rhombohedral Mg2CdZn5O8 (R3m), neutral magnesium antisite on the zinc site (site 2 of 5), 48-atom supercell, referenced to the pure elements | PBEsol | energy of formation: -2.35 eV
monoclinic V10Co (C2/m) | OFR2 | density of electronic states g(E) within roughly 0.4 eV on either side of the Fermi level: 1.278 states/eV per atom
tetragonal YScInN3 (100) surface (P4/nmm), 5.0 Å thick film | r²SCAN | ⟨dNN⟩: 2.201 Å | slab thickness d between the centres of the outermost atoms: 3.262 Å | minimum distance between any two atoms: 2.091 Å
monoclinic BeCd4Te5 (Cm), selenium substitutional on tellurium (next to 1 Be), on 1 of 15 sublattice sites | r²SCAN+SOC (remark: doubtful: it includes the strain energy of another functional's geometry) | substitution energy: -0.46 eV
trigonal Sr3Al2MoO9 (P-3m1), neutral missing oxygen atom (next to 1 Al and 1 Mo), 45-atom supercell, referenced to the pure elements | PBEsol | energy of formation: 5.04 eV
monoclinic Ag2HgGeS3Te (Cm), chlorine substitutional on tellurium, on 1 of 4 sublattice sites | r²SCAN+D3(BJ) (remark: doubtful: it includes the strain energy of another functional's geometry) | substitution energy: -0.16 eV
orthorhombic ScGe (Pnma), lead substitutional on germanium, 6.25% Pb substitution | OFR2 | density of electronic states g(E) within roughly 0.4 eV on either side of the Fermi level: 0.497 states/eV per atom
rhombohedral Li2CaPbCl6 (R3), cadmium substitutional on lithium (site 2 of 2), on 1 of 8 sublattice sites | r²SCAN | total magnetic moment per cell: 1 μ_B | maximum atom-resolved spin moment: 0.234 μ_B